When spinel magnesium ferrite is calculated with r2SCAN+U, the mean on-site interatomic force constant (IFC) for Mg is 187 N/m, the mean on-site interatomic force constant (IFC) for Fe is 248 N/m and the mean on-site interatomic force constant (IFC) for O is 199 N/m.